formula; case; functional; remark; log10 of the reaction probability per collision from the gas (300 °C, if the layer doesn't block it)
loss of one H atom from adsorbed HCOOH to the Ir(111) surface, leaving HCOO* and H*, at a CO precoverage of 3.9 per nm²; lateral cell area: 1.03 nm²; harmonic transition-state theory on rev-vdW-DF2; "this method missed its lab check on clean surfaces' barriers; any barrier to entering the layer is left out"; -1.2
reaction Ru(C6H6)(tmm)* → Ru(cyclo[CCHCHCHCHCH])(tmm)* + H* on Ru(0001) precovered with 7.5 CO per nm²; 1.59 nm² cell, tmm: trimethylenemethane; harmonic transition-state theory on rev-vdW-DF2; "this method missed its lab check on clean surfaces' barriers; any barrier to entering the layer is left out; may be too fast, as any rise to the separated fragments isn't counted"; 0.0
Rh(CH₂CHCH₂)₃_ads → Rh(CH₂CHCH₂)₂_ads + CH₂CHCH₂_ads on the Rh(111) slab (areal density of preadsorbed CH₂CHCH₂ = 1.9 nm⁻²); lateral cell area: 1.57 nm²; harmonic transition-state theory on r²SCAN+rVV10//rev-vdW-DF2; "the same calculation in rev-vdW-DF2 missed its lab check on clean surfaces' barriers; the barrier may be far too high, as the path may not begin at the reactant's lowest pose; any barrier to entering the layer is left out; DFT didn't follow the whole path; the slab's lower magnetic state isn't used; may be too fast, as any rise to the separated fragments isn't counted"; 0.0
reaction MoH2(EtCp)2* → MoH2(cyclo[C(CH2CH2)CHCHCHCH])(EtCp)* + H* on Mo(110) precovered with 1.7 (EtCp) per nm²; lateral cell area: 1.75 nm²; harmonic transition-state theory on r²SCAN+rVV10//rev-vdW-DF2; "the same calculation in rev-vdW-DF2 missed its lab check on clean surfaces' barriers; may be too fast, as any rise to the separated fragments isn't counted"; 0.0
reaction AlI3* → AlI2* + I* on Al-terminated γ-TiAl(110) precovered with 8.8 Cl per nm²; lateral cell area: 1.37 nm²; harmonic transition-state theory on optB88-vdW//rev-vdW-DF2; "the same calculation in rev-vdW-DF2 missed its lab check on clean surfaces' barriers; the layer has a lower arrangement that the search missed; the surface itself rearranges; the layer rearranges into a higher form than its reference, and a lower one may exist; the search may have missed a lower arrangement of the layer; may include a further rebuilding of the surface; the layer is metastable; any barrier to entering the layer is left out; may be too fast, as any rise to the separated fragments isn't counted"; 0.0
reaction SiHCl₃* → SiCl₃* + H* on Ni/Si-terminated NiSi(111) precovered with 1.9 (Cp) per nm²; lateral cell area: 1.54 nm²; harmonic transition-state theory on RPBE//rev-vdW-DF2; "the saddle is mainly another motion than the bond's breaking; may be too fast, as any rise to the separated fragments isn't counted"; -9.5